## Mn2Co2GeSi (P2_1/m, no. 11)
r2SCAN meta-GGA results
shear modulus G: 78 GPa
elastic modulus: 203 GPa

## Tb2C2Te (C2/c, no. 15)
r2SCAN meta-GGA results
shear modulus G: 39 GPa
elastic modulus: 101 GPa

## PbMn4O7(SeO3) (P1, no. 1)
r2SCAN+U+rVV10 results
shear modulus G: 27 GPa
elastic modulus: 70 GPa

## Pd5AuSn2 (P4/mmm, no. 123)
r2SCAN meta-GGA results
shear modulus G: 47 GPa
elastic modulus: 129 GPa

## Sc3Mg12Si (P2_1/m, no. 11)
r2SCAN meta-GGA results
shear modulus G: 24 GPa
elastic modulus: 61 GPa

## Ta7Nb12N20 (P-6m2, no. 187)
r2SCAN meta-GGA results
shear modulus G: 223 GPa
elastic modulus: 549 GPa

## Ti2IrIn (I4/mmm, no. 139)
r2SCAN meta-GGA results
shear modulus G: 48 GPa
elastic modulus: 130 GPa

## Hg3Zn2Be5Te10 (C222)
r2SCAN meta-GGA results
shear modulus G: 27 GPa
elastic modulus: 70 GPa

## LiBiSe2 (Fd-3m)
r2SCAN+rVV10 results
shear modulus G: 26 GPa
elastic modulus: 64 GPa

## K3BaSrBi3S8 (R-3m)
r2SCAN+rVV10 results
shear modulus G: 27 GPa
elastic modulus: 69 GPa

## Ca15Ti15Tc2O48 (P1, no. 1)
r2SCAN meta-GGA results
shear modulus G: 102 GPa
elastic modulus: 256 GPa

## Ti4SiSb2 (I4/mcm, no. 140)
r2SCAN meta-GGA results
shear modulus G: 62 GPa
elastic modulus: 151 GPa